DFT results

Calculations on monoclinic PbTi3O7(100) on a TiO2(101) [I4_1/amd] substrate with r²SCAN+rVV10 with HSE06 band edges yield a VBO (PbTi3O7 − TiO2) of 1.69 eV and a CBO (PbTi3O7 − TiO2) of 1.39 eV.
Calculations on SrNi4Sn2 (space group I4/mcm, tetragonal) with r2SCAN meta-GGA yield a bulk modulus B of 111 GPa.
Calculations on Li-terminated LiAlO2(101) covered by Sb(0001) with r²SCAN+rVV10 (remark: this method failed a lab check: a work of adhesion's change between two substrates) yield a W_sep of 0.230 J/m^2, a work of adhesion (lesser of the work of separation and twice the metal surface energy) of 0.233 J/m^2 and a wetting angle of 103 °.
Calculations on Fm-3m YH2(111) on R-3m Al4C3(0001) with r²SCAN+rVV10 (remark: this method failed a lab check: work of separation) yield a W_sep of 0.797 J/m^2.